At the rev-vdW-DF2//r2SCAN+rVV10 level, the reaction S (adatom) + Si (top layer) → S (top layer) + Si (adatom) (an adatom's exchange into the top layer) on clean strained-Si (001) surface (2×1, −1.5% in-plane strain) (surface cell area 2.29 nm²) (remark: not checked against measurements; a bare dimer is flat rather than buckled in some state) shows an activation barrier, largest rise from a minimum to a saddle of 1.66 eV and an activation energy of the reverse step, largest rise from a minimum to a saddle of 0.99 eV.
At the HSE06 ΔSCF on r2SCAN geometries level, zirconium substituting for aluminum next to scandium substituting for aluminum in AlN (charge +1, atom: N with 2 Al at 1.88 to 1.89 Å, 1 Zr at 2.03 Å and 1 Sc at 2.10 Å, 2.0 Å from the defect) (remark: such values missed their lab check) shows a N 1s core-electron binding energy shift (ΔCEBE) relative to the pristine lattice of 0.41 eV.
At the ωB97M-V/C-PCM//B3LYP-D4 level, Ge-H cleavage, GeH(SiH<sub>3</sub>)<sub>2</sub>-H cluster for SiGe, F⁻ with NH<sub>4</sub>⁺, aqueous (3 extra explicit H2O, [preassociated etchant] = 1 M, direct route, no adduct) (remark: this method missed its lab check) shows a ΔG<sub>RC</sub> relative to isolated reactants (T = 25 °C) of 45.1 kJ/mol, a Gibbs energy of the transition state relative to the separated reactants (Ge-F forms, Ge-N forms, Ge-H breaks and H transfer, 25 °C) of 150.7 kJ/mol and a Gibbs free energy of the product complex relative to the separated reactants at 25 °C of 51.3 kJ/mol.
At the r2SCAN on r2SCAN+rVV10 geometries level, a C atom (in C8H12Pt; bonded to 3 H and Pt; C-Pt 2.05 Å) of reacted Pt(MeCp)Me3 (split into C9H15Pt (on N and Si) and H (on N)) on bare (0001) β-Si<sub>3</sub>N<sub>4</sub> (at a coverage of 0.67/nm²) (remark: the surface is metastable, as it has a lower form; other products may be lower) shows a Q<sub>Bader</sub> of C (ground state) of -0.11 e, a C Bader charge (core-hole state, incl. hole charge) of -1.05 e and a ΔN<sub>Bader</sub> of the adsorbate (core-hole state minus ground state, overestimates charge transfer) of 0.31.
According to r2SCAN+rVV10, the reaction O-Ta(NMe2)4* + H2O → O-Ta(NMe2)3(OH)* + HNMe2 (co-reactant's ligand exchange; following O-H* + Ta(NMe2)5 → O-Ta(NMe2)4* + HNMe2; the grafted Ta is bonded to one O of the surface) on hydroxylated α-Al2O3(0001), with 15.3 bridging OH per nm² (1.37 nm² cell) has a final length of the Ta-O bond formed in the reaction of 1.93 Å.
At the HSE06 on r2SCAN geometries level, an O atom (bonded to 1 Ga and 2 Zn; 3.98 Å from the defect) at interstitial H (charge +1; as a hydroxyl; nearest metals Ga at 2.4 Å, Zn at 2.5 Å, Ga at 2.5 Å, Ga at 2.6 Å and Zn at 3.3 Å) in Ga-Zn-O in the amorphous phase (Ga:Zn at. ratio 2:1) (remark: such values missed their lab check; a learned potential made the glass) shows a nuclear quadrupole coupling constant C_Q of ¹⁷O of 5.77 MHz.
At the DFT (r2SCAN) level, Mn occupying an Al site at the coincidence-site-lattice Σ9 (221)[1-10] symmetric tilt boundary in CsCl-type NiAl (solute swapped for an Al atom 0.2 Å from the plane of the boundary, one per 0.74 nm² of boundary area) (remark: not checked against measurements) shows an impurity segregation energy with respect to a substitutional lattice site in bulk NiAl (negative if bound) of 0.01 eV.
At the DFT (r2SCAN) level, interstitial hydrogen next to interstitial hydrogen in alpha-SnO in P4/nmm (charge 0, C4v symmetry, local vibrational mode: the 2nd highest of 3, mainly a rattling of the whole H2 molecule) (remark: rough, as the stretch pulls hard on its neighbours) shows an isotope shift of the harmonic frequency on replacing both H atoms of the defect with D of -242.2 1/cm and a ratio of harmonic wavenumbers before and after replacing both H atoms in the defect with deuterium of 1.396.